{"formula": "interstitial Be in amorphous Pd₈₀Si₂₀", "case": "largest interstitial voids as initial sites, relaxed, arithmetic mean over sites", "xc": "PBEsol on r2SCAN geometries", "remark": "the same calculation in r2SCAN missed its lab check; a learned potential made the glass; single hops understate the barrier to diffusion", "single-hop diffusion barrier, easiest hop [eV]": 0.72}